r²SCAN gives O-deficient site (V_O) with 2 F added, close to the a-HfO<sub>2</sub>/a-In<sub>2</sub>O<sub>3</sub> interface (0.6 Å from interface 1 on the amorphous In<sub>2</sub>O<sub>3</sub> side) (remark: one site in one model; a lower state of another sort isn't counted; a lower structure may be missing; not checked against measurements) an energy gained by binding 2 separate interstitial F atoms from 5.8 Å into a-In<sub>2</sub>O<sub>3</sub> (positive if bound), E<sub>F</sub> at the top of the a-In<sub>2</sub>O<sub>3</sub> valence band of 2.14 eV.